Simulation summary

formula & space group & system & theory & remark & result \\
\hline
SnNiRhHf & F-43m & - & HSE06 & - & N(E) within ~0.4 eV of EF 0.465 states/eV per atom \\
Ga₃Co₂Ti & Cmcm & - & HSE06 & doubtful: the average over energy may be far from the value at the Fermi level itself, and can even change the other way & N(E) within ~0.4 eV of EF 0.445 states/eV per atom \\
YSi₃ & I4/mmm & - & r2SCAN+SOC & - & N(E) within ~0.4 eV of EF 0.334 states/eV per atom \\
La₆GeAs₃S₂ & P-1 & substitutional P on the As site (site 2 of 2), substituted fraction x = 1/9 & HSE06 & - & N(E) within ~0.4 eV of EF 0.205 states/eV per atom \\
NbWS3Te & Pm & neutral W vacancy, 36-atom cell & rVV10 & - & N(E) within ~0.4 eV of EF 0.522 states/eV per atom \\
PdNiTi₂ & Cmmm & - & HSE06 & - & N(E) within ~0.4 eV of EF 0.917 states/eV per atom \\
Au & Im-3m & - & SOGGA & - & N(E) within ~0.4 eV of EF 0.273 states/eV per atom \\
Ga₆PtSr & P4/mmm & neutral Ga antisite on the Pt site, 32-atom supercell & AM05 & doubtful & N(E) within ~0.4 eV of EF 0.266 states/eV per atom \\
Fe3Al & Fm-3m & Ag substituting for Fe (next to 8 Fe), 1 in 24 & TASK & - & N(E) within ~0.4 eV of EF 0.700 states/eV per atom; spin polarization near the Fermi level -60.16 %; largest on-site spin moment 2.782 μB \\
Sr2Au4InGa3 & P-4m2 & - & PBEsol & - & N(E) within ~0.4 eV of EF 0.441 states/eV per atom \\
Hf2TaNbCr2N6 & C2 & - & r2SCAN & - & N(E) within ~0.4 eV of EF 0.377 states/eV per atom; spin polarization near the Fermi level 26.32 %; largest on-site spin moment 2.852 μB \\
Ti₁₅Te₁₀Br₂ & Cm & small pair separation & PBEsol & - & N(E) within ~0.4 eV of EF 0.756 states/eV per atom; pair association energy (negative favors association) -0.002 eV \\
Ta4InC2As & P-6m2 & - & r2SCAN-L & - & N(E) within ~0.4 eV of EF 0.381 states/eV per atom \\
MoV₈Nb₃ & P3m1 & substitutional Ti on the Nb site (next to 4 Nb and 12 V), substituted fraction x = 1/9 & r2SCAN+D3(BJ)-ATM & - & N(E) within ~0.4 eV of EF 0.876 states/eV per atom \\
Ga₂PdRu & Fm-3m & substitutional Fe on the Ru site, substituted fraction x = 1/8 & r2SCAN & - & N(E) within ~0.4 eV of EF 0.399 states/eV per atom; spin polarization near the Fermi level 0.81 %; M_tot per cell 1.386 μB; largest on-site spin moment 2.124 μB \\
palladium silicide (Pd₂Si) & P4/nmm & neutral Pd vacancy (9-fold site), 24-atom supercell & TASK & - & N(E) within ~0.4 eV of EF 0.189 states/eV per atom \\